DFT results

With r²SCAN+D3(BJ), we obtain for In2SnSi3O11 (P1) an average electron effective mass of 0.49 m₀.

Calculations on orthorhombic Ta-Rh compound TaRh2 (Immm) with r²SCAN yield a formation energy of -0.45 eV atom⁻¹.

With r²SCAN+D3(BJ), we obtain for rhombohedral P8O9 (R-3m) a volumetric mass density of 3.038 g/cc, a nearest-neighbor distance averaged over all atoms of 2.045 Å, an a of 3.069 Å, a cell length c of 78.75 Å and a mean distance between the O site and its first-shell neighbors of 2.116 Å.

Calculations on cubic calcium cobalt oxide (Ca3CoO) (Pm-3m) with r²SCAN+rVV10 yield a N(E) within ~0.2 eV of E_F of 0.482 states/eV per atom, a spin polarisation near the Fermi level of -0.49 % and a maximum local spin moment of 1.757 μ_B.

Calculations on tetragonal tin cadmium telluride (Sn4CdTe5) (I4) (same cell size and shape as Sn4GeTe5) with r²SCAN yield a N(E) within ~0.2 eV of E_F of 0.104 states/eV per atom.

Calculations on K2LaNb5O15 (P4/mbm) (-2.4% biaxial strain in the (001) plane) with AM05 yield an average electron effective mass of 0.65 m₀.

Calculations on cubic lithium hafnium iridium germanide (LiHfIrGe) (F-43m) with r²SCAN yield an average volume per atom of 15.1 Å³ per atom.

With PBEsol, we obtain for Hf2VIn (P4/mmm) (-0.5% biaxial strain in the (001) plane) an average volume per atom of 19.1 Å³ per atom.

With WC, we obtain for LiSr2AgP2 (Amm2) (remark: doubtful: it includes the strain energy of another functional's geometry) a formation energy of -0.90 eV atom⁻¹.

With rev-vdW-DF2, we obtain for SnGeO3 (R-3) (-1% uniaxial strain along [11-20]) (remark: doubtful) an average electron effective mass of 0.89 m₀.

With SevenNet-0 (machine-learned potential), we obtain for rhombohedral scandium yttrium aluminum oxide (Sc2YAlO6) (R-3) (remark: without LO-TO splitting) a highest Γ-point phonon frequency of 636 cm⁻¹.

With HSE06, we obtain for tetragonal cesium sodium cadmium phosphide (CsNaCd2P2) (P4mm) a computed minimum vertical band gap of 0.915 eV.

With HSE06+D3(BJ), we obtain for orthorhombic TaW3S4Se4 (Imm2) (-2.4% biaxial strain parallel to (010)) a N(E) within ~0.4 eV of E_F of 0.217 states/eV per atom, a total energy per atom referenced to zero strain of 19.86 meV per atom and a mean in-plane stress σ_∥ (positive = tensile) of -7.345 GPa.

Calculations on tetragonal Mg-Pd-Zn compound MgPd2Zn (P4/mmm) (P4/mmm configuration, 67% heteroatomic pairs) with r²SCAN (remark: doubtful: the k-mesh, or the interpolation on it, may be too coarse) yield a N(E) within ~0.4 eV of E_F of 0.265 states/eV per atom and a ΔE vs. Fm-3m order of -7.819 meV per atom.

Calculations on monoclinic barium tin arsenide (Ba4Sn2As5) (P2/m) with PET-OMat-S (machine-learned potential) yield an average volume per atom of 32.6 Å³ per atom.

Calculations on trigonal In5AlP5As (P3m1) with RS-DDH yield a computed minimum vertical band gap of 1.067 eV.

With r²SCAN, we obtain for orthorhombic Ti-Ir-Cu compound Ti5Ir6Cu (Immm) (same cell size and shape as Ti5Co6Cu) a computed energy band gap of 0.00 eV.

Calculations on Co2NiCu2 (C2/m) with PET-OMat-S (machine-learned potential) yield an incompressibility of 170 GPa.

Calculations on trigonal sodium beryllium lead phosphide (Na2BePbP2) (P3m1) with PBEsol yield an average volume per atom of 21.6 Å³ per atom.

Calculations on monoclinic Fe-Al-Ga compound Fe9Al2Ga (C2/c) with MACE-MPA-0 (machine-learned potential) yield an incompressibility of 171 GPa.

With PBEsol, we obtain for tetragonal Rb2ZnF2I2 (I4/mmm) (remark: without LO-TO splitting) a highest Γ-point phonon frequency of 228 cm⁻¹.

Calculations on tetragonal Ba3GeSe4 (P4/mmm) with PBEsol yield a computed minimum vertical band gap of 1.227 eV.

With r²SCAN+SOC, we obtain for calcium carbide-II (C2/c) (same cell size and shape as EuC2) a computed energy band gap of 2.05 eV.

Calculations on cubic Mo-Cr-Ga compound MoCr4Ga (F-43m) with PBEsol (remark: without LO-TO splitting) yield a highest Γ-point phonon frequency of 412 cm⁻¹.